First-principles data

formula & system & functional & remark & quadrupole coupling C_Q of ¹⁷O [MHz] & field-gradient asymmetry η \\
\hline
amorphous InGaZnO4 (a-InGaZnO4) & O atom (neighbours Ga at 1.87 Å (which has 4 O), Zn at 2.07 Å (2 O), In at 2.16 Å (5 O), Zn at 2.17 Å (4 O); 3.56 Å from the defect) at an O vacancy holding one H (charge -1; as H on metal; the missing O was bonded to 1 Ga and 2 Zn; nearest metals Zn at 1.9 Å, Ga at 2.0 Å, Zn at 2.1 Å, Ga at 2.6 Å and Zn at 2.9 Å) & LAK on r2SCAN geometries & such values missed their lab check; a learned potential made the glass; metals trap two of the electrons, and in HSE06 such forms are almost never as stable as charge +1; includes a lasting rearrangement of the glass & 3.19 & 0.55 \\